Calculated properties

Within PBEsol against the same mixture, tetragonal K2NaIF2 (space group P4/mmm, #123) (compare: mixture) is found to have a formation energy with respect to competing phases (PBEsol) of 24 meV per atom. hexagonal Th5Si3N (space group P6_3/mcm, #193) (compare: mixture) was studied in PBEsol against the same mixture, where its formation energy with respect to competing phases (PBEsol) equals 46 meV per atom. orthorhombic LaPt2Si (space group Cmcm, #63) (compare: mixture) was studied in PBEsol against the same mixture, where its formation energy with respect to competing phases (PBEsol) equals -34 meV per atom. Within PBEsol against the same mixture, hexagonal KBe4SbO7 (space group P6_3mc, #186) (compare: mixture) is found to have a formation energy with respect to competing phases (PBEsol) of -17 meV per atom.